compound; system; theory; remark; ΔBE(C 1s) vs. C bonded to 3 H and Al in AlMe2Cl(g) [eV]
α-cristobalite SiO2(101) with 4.9 Cl per nm²; "C atom (in CH3; bonded to 3 H, and to Si of the surface) of reacted AlMe2Cl (split into CH3AlCl2 (with Cl from the slab, on Cl) and CH3 (on Si)), coverage 0.61 per nm²"; PBEsol ΔSCF on r2SCAN+rVV10 geometries; "not checked against measurements; other products may be lower"; -0.31